We ran harmonic transition-state theory on rev-vdW-DF2 on the reaction WO(OH)Cl2* → WOCl2* + OH* on W(110) (remark: this method missed its lab check on barriers; further bonds break past the saddle) and found that its log10 of the forward rate constant in s⁻¹ (200 °C) is 4.9, its log10 of the forward rate constant in s⁻¹ (300 °C) is 6.1, its log10 of the forward rate constant in s⁻¹ (400 °C) is 7.0 and its log10 of the backward rate constant in s⁻¹ (300 °C, per site at unit coverages) is 5.5.
We ran harmonic transition-state theory on r2SCAN+rVV10//rev-vdW-DF2 on the surface reaction HI_ad → H_ad + I_ad on the Al termination of γ-TiAl(110) (remark: the same calculation in rev-vdW-DF2 missed its lab check on barriers; the path may rise further; only an estimate, as no saddle converged; the slab's lower magnetic state isn't used) and found that its log10 of the forward rate constant in s⁻¹ (200 °C) is 12.8, its log10 of the forward rate constant in s⁻¹ (300 °C) is 12.9, its log10 of the forward rate constant in s⁻¹ (400 °C) is 13.0, its log10 of the backward rate constant in s⁻¹ (300 °C, per site at unit coverages) is -2.4 and its log10 of the reaction probability per collision from the gas (300 °C) is -0.1.
When the reaction Ni(iPr-dad)* → Ni* + iPr-dad* on Si-terminated NiSi2(111) (iPr-dad: 1,4-diisopropyl-1,4-diazabutadiene) is calculated with harmonic transition-state theory on RPBE//rev-vdW-DF2 (remark: the saddle has no imaginary mode on a rigid slab; the barrier may be too low, as DFT didn't follow the whole path), the log10 of the forward rate constant in s⁻¹ (200 °C) is 7.9, the log10 of the forward rate constant in s⁻¹ (300 °C) is 8.7, the log10 of the forward rate constant in s⁻¹ (400 °C) is 9.3 and the log10 of the backward rate constant in s⁻¹ (300 °C, per site at unit coverages) is 3.2.
When cyclo[C(CH)CCHCHCH]_ads → cyclo[C(C)CCHCHCH]_ads + H_ads at the Al/Sc-terminated Al₃Sc(111) surface is calculated with harmonic transition-state theory on RPBE//rev-vdW-DF2, the log10 of the forward rate constant in s⁻¹ (200 °C) is 0.2, the log10 of the forward rate constant in s⁻¹ (300 °C) is 2.5, the log10 of the forward rate constant in s⁻¹ (400 °C) is 4.1 and the log10 of the backward rate constant in s⁻¹ (300 °C, per site at unit coverages) is 8.0.
We ran harmonic transition-state theory on optB88-vdW//rev-vdW-DF2 on CH₃CCHCCH* dissociation to CH₂CCHCCH* + H* at the (321) surface of molybdenum (remark: the same calculation in rev-vdW-DF2 missed its lab check on barriers) and found that its log10 of the forward rate constant in s⁻¹ (200 °C) is 8.3, its log10 of the forward rate constant in s⁻¹ (300 °C) is 9.1, its log10 of the forward rate constant in s⁻¹ (400 °C) is 9.6 and its log10 of the backward rate constant in s⁻¹ (300 °C, per site at unit coverages) is 6.7.
When Si₃H₈* → SiH₃SiH₂* + SiH₃* on the Si-terminated C49-TiSi₂(021) surface (a < c < b) is calculated with harmonic transition-state theory on rev-vdW-DF2 (remark: this method missed its lab check on barriers; an adsorbate has partly split; further bonds break past the saddle), the log10 of the forward rate constant in s⁻¹ (200 °C) is 11.5, the log10 of the forward rate constant in s⁻¹ (300 °C) is 11.7 and the log10 of the forward rate constant in s⁻¹ (400 °C) is 11.9.
When the reaction TiI₄* + AlI₃* → AlI₄* + TiI₃* on the Al-terminated Al₃Ti(110) surface is calculated with harmonic transition-state theory on RPBE//rev-vdW-DF2 (remark: the program warned about an electronic state; close to its periodic image, so may depend on the cell's size; only an estimate, as no saddle converged; further bonds break past the saddle), the log10 of the forward rate constant in s⁻¹ (200 °C, per site at unit coverages) is -4.5, the log10 of the forward rate constant in s⁻¹ (300 °C, per site at unit coverages) is -1.4 and the log10 of the forward rate constant in s⁻¹ (400 °C, per site at unit coverages) is 0.8.
When the reaction SiBr3I* → SiBr3* + I* on Si-terminated ZrSi2(021) (axes c < a < b) is calculated with harmonic transition-state theory on r2SCAN+rVV10//rev-vdW-DF2 (remark: the same calculation in rev-vdW-DF2 missed its lab check on barriers; the saddle is mainly another motion than the bond's breaking), the log10 of the forward rate constant in s⁻¹ (200 °C) is 11.5, the log10 of the forward rate constant in s⁻¹ (300 °C) is 11.6, the log10 of the forward rate constant in s⁻¹ (400 °C) is 11.8, the log10 of the backward rate constant in s⁻¹ (300 °C, per site at unit coverages) is -6.2 and the log10 of the reaction probability per collision from the gas (300 °C) is -0.2.
We ran harmonic transition-state theory on r2SCAN+rVV10//rev-vdW-DF2 on the reaction H2* → 2 H* on Al/Ni-terminated NiAl(110) precovered with 7.5 Al(CH3) per nm² (0.94 nm² cell) (remark: the same calculation in rev-vdW-DF2 missed its lab check on clean surfaces' barriers; the layer rearranges into a higher form than its reference, and a lower one may exist; a lower path, on which other bonds change too, may exist; DFT didn't follow the whole path) and found that its log10 of the forward rate constant in s⁻¹ (200 °C) is -3.2, its log10 of the forward rate constant in s⁻¹ (300 °C) is -0.9, its log10 of the forward rate constant in s⁻¹ (400 °C) is 0.8, its log10 of the backward rate constant in s⁻¹ (300 °C, per site at unit coverages) is -1.7 and its log10 of the reaction probability per collision from the gas (300 °C, if the layer doesn't block it) is -12.6.
We ran harmonic transition-state theory on r2SCAN+rVV10//rev-vdW-DF2 on the reaction Ru(C2H5)Cp(CO)2* → Ru(C2H5)Cp(CO)* + CO* on Ru(0001) precovered with 3.1 C2H5 per nm² (slab cell with a surface area of 1.59 nm²) (remark: the same calculation in rev-vdW-DF2 missed its lab check on clean surfaces' barriers; the barrier may be too high, as the path starts above the reactants' lowest state; may be too fast, as any rise to the separated fragments isn't counted) and found that its log10 of the forward rate constant in s⁻¹ (200 °C) is 7.1, its log10 of the forward rate constant in s⁻¹ (300 °C) is 8.3, its log10 of the forward rate constant in s⁻¹ (400 °C) is 9.0 and its log10 of the reaction probability per collision from the gas (300 °C, if the layer doesn't block it) is 0.0.
When Rh(c-CCHCHCHCH)(CO)₂* → Rh(CO)₂* + c-CCHCHCHCH* on Rh(211) is calculated with harmonic transition-state theory on RPBE//rev-vdW-DF2 (remark: the saddle has no imaginary mode on a rigid slab; the barrier may be too low, as DFT didn't follow the whole path), the log10 of the forward rate constant in s⁻¹ (200 °C) is 4.3, the log10 of the forward rate constant in s⁻¹ (300 °C) is 5.8, the log10 of the forward rate constant in s⁻¹ (400 °C) is 6.8 and the log10 of the backward rate constant in s⁻¹ (300 °C, per site at unit coverages) is 5.7.
We ran harmonic transition-state theory on optB88-vdW//rev-vdW-DF2 on the reaction CH3CH* → CH2CH* + H* on Co(0001) (remark: the same calculation in rev-vdW-DF2 missed its lab check on barriers) and found that its log10 of the forward rate constant in s⁻¹ (200 °C) is 8.5, its log10 of the forward rate constant in s⁻¹ (300 °C) is 9.2, its log10 of the forward rate constant in s⁻¹ (400 °C) is 9.7 and its log10 of the backward rate constant in s⁻¹ (300 °C, per site at unit coverages) is 8.2.
We ran harmonic transition-state theory on optB88-vdW//rev-vdW-DF2 on RuHCl₃* → RuCl₃* + H* on the Al-terminated RuAl(100) surface (remark: the same calculation in rev-vdW-DF2 missed its lab check on barriers) and found that its log10 of the forward rate constant in s⁻¹ (200 °C) is 0.6, its log10 of the forward rate constant in s⁻¹ (300 °C) is 2.9 and its log10 of the forward rate constant in s⁻¹ (400 °C) is 4.6.
We ran harmonic transition-state theory on rev-vdW-DF2 on splitting of chemisorbed SiHCl into adsorbed SiCl and a hydrogen adatom on Si-terminated WSi₂(112) with the tetragonal structure (remark: this method missed its lab check on barriers; the barrier may be too low, as DFT didn't follow the whole path) and found that its log10 of the forward rate constant in s⁻¹ (200 °C) is 6.9, its log10 of the forward rate constant in s⁻¹ (300 °C) is 7.9, its log10 of the forward rate constant in s⁻¹ (400 °C) is 8.7 and its log10 of the backward rate constant in s⁻¹ (300 °C, per site at unit coverages) is 6.6.
When splitting of chemisorbed SiBr₃ into adsorbed SiBr₂ and a bromine adatom on Si-terminated MoSi₂(112) with the tetragonal structure is calculated with harmonic transition-state theory on optB88-vdW//rev-vdW-DF2 (remark: the same calculation in rev-vdW-DF2 missed its lab check on barriers; the saddle has no imaginary mode on a rigid slab; the saddle is mainly another motion than the bond's breaking), the log10 of the forward rate constant in s⁻¹ (200 °C) is 9.8, the log10 of the forward rate constant in s⁻¹ (300 °C) is 10.2, the log10 of the forward rate constant in s⁻¹ (400 °C) is 10.5 and the log10 of the backward rate constant in s⁻¹ (300 °C, per site at unit coverages) is 6.9.
We ran harmonic transition-state theory on rev-vdW-DF2 on the reaction CHNC(CH3)NC* → CH3C(N)NC* + CH* on Ir(111) (remark: this method missed its lab check on barriers) and found that its log10 of the forward rate constant in s⁻¹ (200 °C) is -2.0, its log10 of the forward rate constant in s⁻¹ (300 °C) is 0.8, its log10 of the forward rate constant in s⁻¹ (400 °C) is 2.7 and its log10 of the backward rate constant in s⁻¹ (300 °C, per site at unit coverages) is 0.6.
We ran harmonic transition-state theory on rev-vdW-DF2 on the reaction CH3CNCH3* → CH3NCCH2* + H* on Sc/Si-terminated ScSi(010) (axes c < a < b) (remark: this method missed its lab check on barriers; the program warned about an electronic state) and found that its log10 of the forward rate constant in s⁻¹ (200 °C) is 5.6, its log10 of the forward rate constant in s⁻¹ (300 °C) is 6.7 and its log10 of the forward rate constant in s⁻¹ (400 °C) is 7.4.
We ran harmonic transition-state theory on optB88-vdW//rev-vdW-DF2 on the reaction Al(CH3CH(CH2)CH3)2* → Al(CH3CH(CH2)CH3)* + CH3CH(CH2)CH3* on Al-terminated Al3Ta(110) (remark: the same calculation in rev-vdW-DF2 missed its lab check on barriers; only an estimate, as no saddle converged) and found that its log10 of the forward rate constant in s⁻¹ (200 °C) is 9.9, its log10 of the forward rate constant in s⁻¹ (300 °C) is 10.4, its log10 of the forward rate constant in s⁻¹ (400 °C) is 10.7 and its log10 of the backward rate constant in s⁻¹ (300 °C, per site at unit coverages) is 12.2.
We ran harmonic transition-state theory on optB88-vdW//rev-vdW-DF2 on the reaction TiI3* → TiI2* + I* on Si/Ti-terminated Ti5Si3(0001) (remark: the same calculation in rev-vdW-DF2 missed its lab check on barriers; the saddle is mainly another motion than the bond's breaking) and found that its log10 of the forward rate constant in s⁻¹ (200 °C) is 11.7, its log10 of the forward rate constant in s⁻¹ (300 °C) is 11.8 and its log10 of the forward rate constant in s⁻¹ (400 °C) is 11.9.
We ran harmonic transition-state theory on rev-vdW-DF2 on Ti(CH₃CH(CH₃)O)(NH₂)(ad) + H(ad) → Ti(NH₂)(ad) + CH₃CH(CH₃)OH(ad) (TiN(100) slab, N/Ti termination) (remark: this method missed its lab check on barriers) and found that its log10 of the forward rate constant in s⁻¹ (200 °C, per site at unit coverages) is -13.2, its log10 of the forward rate constant in s⁻¹ (300 °C, per site at unit coverages) is -8.6, its log10 of the forward rate constant in s⁻¹ (400 °C, per site at unit coverages) is -5.3 and its log10 of the backward rate constant in s⁻¹ (300 °C, per site at unit coverages) is 10.0.
We ran harmonic transition-state theory on optB88-vdW//rev-vdW-DF2 on the elementary step Mo(HF)(NH)F₂* → Mo(NH)F₂* + HF* on the Mo/N termination of β-Mo₂N(001) (remark: the same calculation in rev-vdW-DF2 missed its lab check on barriers) and found that its log10 of the forward rate constant in s⁻¹ (200 °C) is 9.6, its log10 of the forward rate constant in s⁻¹ (300 °C) is 10.3, its log10 of the forward rate constant in s⁻¹ (400 °C) is 10.8 and its log10 of the backward rate constant in s⁻¹ (300 °C, per site at unit coverages) is 6.2.
We ran harmonic transition-state theory on RPBE//rev-vdW-DF2 on the reaction CH2CH* → C2H2* + H* on Si-terminated TaSi2(10-12) and found that its log10 of the forward rate constant in s⁻¹ (200 °C) is 5.9, its log10 of the forward rate constant in s⁻¹ (300 °C) is 7.1, its log10 of the forward rate constant in s⁻¹ (400 °C) is 7.9 and its log10 of the backward rate constant in s⁻¹ (300 °C, per site at unit coverages) is 7.3.
We ran harmonic transition-state theory on RPBE//rev-vdW-DF2 on the reaction TiCpCl3* → TiCpCl2* + Cl* on Si-terminated TiSi(210) (axes b < c < a) and found that its log10 of the forward rate constant in s⁻¹ (200 °C) is 12.5, its log10 of the forward rate constant in s⁻¹ (300 °C) is 12.5, its log10 of the forward rate constant in s⁻¹ (400 °C) is 12.5, its log10 of the backward rate constant in s⁻¹ (300 °C, per site at unit coverages) is 7.5 and its log10 of the reaction probability per collision from the gas (300 °C) is -3.9.
We ran harmonic transition-state theory on r2SCAN+rVV10//rev-vdW-DF2 on cyclo[CH(SiH₃)CHCHCHCH]* -> (Cp)* + SiH₃* on Co/Si-terminated CoSi(100) (remark: the same calculation in rev-vdW-DF2 missed its lab check on barriers; it probably has a faster way to split; the slab's lower magnetic state isn't used) and found that its log10 of the forward rate constant in s⁻¹ (200 °C) is 5.1, its log10 of the forward rate constant in s⁻¹ (300 °C) is 6.5, its log10 of the forward rate constant in s⁻¹ (400 °C) is 7.4, its log10 of the backward rate constant in s⁻¹ (300 °C, per site at unit coverages) is 3.1 and its log10 of the reaction probability per collision from the gas (300 °C) is 0.0.